Computed values

[r2SCAN] the (40-43) twin boundary in WC-type MoP: radius of the largest interstitial hole, to the nearest nucleus = 2.30 Å
[r2SCAN] NaCl-type GaN with Sc substituting 66.7% of the cations, fully relaxed, single Sc32Ga16N48 SQS: lattice constant a = 4.417 Å
[RPBE on r2SCAN+rVV10 geometries] tetragonal PbTiO3(001) film (space group P4mm) between two short-circuited RuO2-terminated SrRuO3(001) electrodes, 17 cation planes thick, ending in PbO, cubic perovskite SrRuO3 strained to fit the film, abrupt single-domain model, with Sr in place of all the outermost cations at its top interface (remark: not checked against measurements; carriers spilled into the film in r2SCAN+rVV10, so barriers and fields reflect a pinned band edge, not the interface; sensitive to spin; a band edge is near the Fermi level in r2SCAN+rVV10, so carriers may spill into the film; such voltages were far off in lab checks, mostly with the wrong sign): built-in voltage (top electron barrier minus bottom, at zero displacement field) = 0.03 V
[HISS] amorphous indium gallium zinc oxide (In:Ga:Zn = 2:1:3 in atomic ratio) with interstitial oxygen, at a site where it rests at charge 0 as a peroxide ion, with O bonded to Zn at 2.01 Å, Zn at 2.01 Å, Zn at 2.05 Å, and O bonded to Zn at 1.92 Å, In at 2.20 Å (remark: a learned potential made the glass; not checked against measurements, and a related check on crystals missed; one site in one model): transition level below conduction band (0/-2) = 1.23 eV, transition level above valence band (0/-2) = 1.92 eV
[r2SCAN] amorphous InGaZnO4, Zn atom (bonded to 4 O; 3.31 Å from the defect) at an O vacancy holding one H (charge +1; as H on metal; the missing O was bonded to 1 In and 2 Ga; nearest metals Ga at 1.9 Å, Ga at 2.1 Å, In at 2.3 Å, Zn at 2.8 Å and Zn at 3.1 Å) (remark: such values missed their lab check; a learned potential made the glass; includes a lasting rearrangement of the glass): quadrupole coupling C_Q of ⁶⁷Zn = 25.1 MHz, field-gradient asymmetry η = 0.47
[PBEsol on HSE06 geometries] wurtzite GaN [P6_3mc], point defect Sb(Ga), charge +1, spin 1/2, about C3v symmetry, nucleus: Ga with 4 N at 1.93 to 1.96 Å, 1.96 Å from the atom with the most spin, mean of 3 alike: quadrupole coupling eQVzz/h of ⁶⁹Ga = 11.2 MHz, net spin on the atom (in its Voronoi cell) = 0.003 electrons
[r2SCAN + transition-state theory with a kT/h prefactor] Ge3≡Ge• dangling bond near the GeO2/Ge(001) interface, 1.5 Å into the Ge from interface 2, total charge +1, reaction: Ge-H + H in a bond of the channel → bare Ge + H2 (remark: one path at one site in one model; not checked against measurements): log10 of the zero-point-corrected reverse rate per second (at 125 °C) = 4.4, log10 of the zero-point-corrected reverse rate per second (at 400 °C) = 8.1
[rev-vdW-DF2//r2SCAN+rVV10] hydroxylated m-HfO2(-111) with 2.3 terminal OH and 2.3 μ-OH per nm², etch step *Hf + *OH + HF(g) + NH3(g) → *Hf-F + H2O(g) + NH3(g) (HF turning OH into H2O, with NH3 as the proton's relay), 1.31 nm² supercell (remark: not checked against measurements): co-adsorption energy of both molecules before reaction (negative if bound) = -1.86 eV, reaction energy (from the separated reactants to the separated products) = -0.52 eV, reaction energy (from the separated reactants to the adsorbed products, before desorption) = -2.28 eV, desorption energy of both gaseous products = 1.76 eV
[r2SCAN+rVV10] AlMe2Cl adsorbed on bare diamond(100), with symmetric dimers (2×1), undissociated, 0.99 molecules/nm² (remark: this method missed its lab check; partly dissociated, with a bond stretched by over 18%; at best metastable, as a reacted form is lower in r2SCAN+rVV10): adsorption energy (against half a free [AlMe2Cl]2 molecule) = -1.01 eV
[PBE0-D3(BJ)/SMD//B3LYP-D4] the aqueous cleavage of the Sn-O bond of Sn(OH)3-OSn(OH)3 (a cluster model of SnO2) by HF2⁻, 3 further explicit waters, etchant at 1 mol/L, a path on which the metal first binds the new group (remark: this method missed its lab check; the metal has fewer neighbors than in many solids, so may react far more easily than its film; the metal may hold too few waters; ωB97M-V's barriers on metals are below measured ones; forms with a further bridge, which can be much lower, were left out): Gibbs energy barrier at 25 °C (largest rise from the reactants or any minimum reached first) = 42.6 kJ/mol, log10 of the Eyring rate per bond in s⁻¹ (25 °C, 1 mol/L of etchant) = 5.3
[r2SCAN-D4//PBE0-D3(BJ)] the gas-phase reaction TiF4 + H2 → TiHF3 + HF (remark: not checked against measurements; the saddle lies below the separated products): activation enthalpy at 298 K (one step, from separated reactants) = 173.0 kJ/mol
[r2SCAN+rVV10] WF6 on clean AlN(10-10), undissociated, 1.08 molecules/nm² (remark: partly dissociated, with a bond stretched by over 18%; at best metastable, as a reacted form is lower in r2SCAN+rVV10): net Bader charge on the adsorbate = -0.94 e, vacuum level shift on adsorption = 0.69 eV
[rev-vdW-DF2//r2SCAN+rVV10] otherwise H-covered Si(001)-2×1, reaction SnH4(g) → SnH3* + H* (dissociative adsorption) at the two atoms of one dimer (bare Ge and bare Ge), 2.36 nm² cell (remark: not checked against measurements): adsorption energy before reaction (negative if bound) = -0.43 eV, reaction energy (from the separated reactants to the product) = -1.87 eV
[ωB97M-V/C-PCM//B3LYP-D4 with no outer waters] aqueous half-reaction [Sb(OH)4(H2O)2]⁺ + 2 H⁺ + 2 e⁻ ⇌ [Sb(OH)2(H2O)2]⁺ + 2 H2O (remark: the same calculation in ωB97M-V/SMD missed its lab check): standard reduction potential vs SHE = 0.82 V
[transition-state theory on optB88-vdW//r2SCAN+rVV10] Cu (111), bare, HfCl4 adsorbed on a full inhibitor layer of butylphosphonic acid (bound by BuPO3H2 → PC4H10O3* + ½ H2; 5.4 per nm²), less one molecule per cell,, 1.48 nm² slab cell, gas phase at 10 Pa (remark: not checked against measurements; the adsorbed precursor has a lower state, perhaps behind a barrier; the reference layer relaxed to a lower form; with estimated vibrations): log10 of the equilibrium fractional coverage by the intact molecule, ignoring reactions (250 °C) = -9.5
[HSE06 (partly with r2SCAN force constants) + T-matrix and Boltzmann transport] B3 AlSb, point defect Mg(Al), [defect] = 1×10²⁰ cm⁻³, q = -1, ignoring scattering from mobile carriers (remark: the same calculation in r2SCAN missed its lab check on dopants that give free carriers): lattice thermal conductivity at 300 K (with only the defect's mass change) = 68.0 W/(m K)